## Y4HfN5 in I4/m
HSE06 results
remark: doubtful: it includes the strain energy of another functional's geometry
E_f: -1.91 eV per atom

## monoclinic NbMo2Se6 in Cm, ultrathin sheet, layer count 1
rVV10 results
E_f: -0.55 eV per atom

## monoclinic Ti2TaAl9 in C2/m
PET-MAD-S 1.6 (machine-learned potential) results
E_f: -0.42 eV per atom

## rhombohedral BiFeO3 in R-3c
WC results
remark: doubtful: it includes the strain energy of another functional's geometry
E_f: -1.24 eV per atom

## tetragonal RhNiCu4 in P4/mmm
r²SCAN results
E_f: 0.06 eV per atom

## triclinic Sb4O7 in P-1
PBEsol results
E_f: -1.42 eV per atom

## In2Bi2SSeTe4 in Cm
PET-MAD-S 1.6 (machine-learned potential) results
remark: doubtful: it includes the strain energy of another functional's geometry
E_f: -0.38 eV per atom

## Zr4NiGa in P4/mcc
r²SCAN-L results
remark: doubtful: it includes the strain energy of another functional's geometry
E_f: -0.38 eV per atom

## orthorhombic SrInGaO4 in Imma
MACE-MPA-0 (machine-learned potential) results
E_f: -2.13 eV per atom

## monoclinic Zn3CdSi4As8 in C2
PET-OMat-S (machine-learned potential) results
E_f: -0.16 eV per atom

## monoclinic Mg2ZrAgAuGa2 in P2/m
r²SCAN results
E_f: -0.38 eV per atom

## rhombohedral Zr3VTe8 in R-3m, ultrathin sheet, layer count 1
rVV10 results
E_f: -0.54 eV per atom

## rhombohedral Mg3Hf2 in R-3m
PET-MAD-S 1.6 (machine-learned potential) results
E_f: 0.05 eV per atom

## orthorhombic Cs2Na4CuAgO4 in Cmmm
MS1 results
remark: doubtful: it includes the strain energy of another functional's geometry
E_f: -1.07 eV per atom

## tetragonal Ni5SiSe2 in I4/mmm, ultrathin sheet, layer count 1
SevenNet-0 (machine-learned potential) results
remark: doubtful: it includes the strain energy of another functional's geometry
E_f: -0.38 eV per atom

## orthorhombic La2Pt2GaGe5 in Amm2
LDA results
remark: doubtful: it includes the strain energy of another functional's geometry
E_f: -0.82 eV per atom